Calculated properties

Calculations on V_O with added N near the a-Al₂O₃/a-InGaZnO₄ interface (2.0 Å into the amorphous Al2O3 from interface 1) with HISS (remark: one site in one model; a lower structure may be missing; includes a wider rearrangement of the stack; not checked against measurements) yield a passivation reaction energy (negative if exothermic) exchanging atoms with N2 molecules (Fermi level at mid-gap of amorphous InGaZnO4) of 1.86 eV and a passivation reaction energy (negative if exothermic) from NH3, releasing 3/2 H2 (Fermi level at mid-gap of amorphous InGaZnO4) of 3.08 eV.

With HISS, we obtain for an O vacancy with added N near the interface of amorphous Al2O3 on bixbyite In2O3(001) (7.3 Å into the bixbyite In2O3 from interface 1) (remark: one site in one model; not checked against measurements) a passivation reaction energy (negative if exothermic) exchanging atoms with N2 molecules (Fermi level at mid-gap of bixbyite In2O3) of 3.20 eV and a passivation reaction energy (negative if exothermic) from NH3, releasing 3/2 H2 (Fermi level at mid-gap of bixbyite In2O3) of 4.43 eV.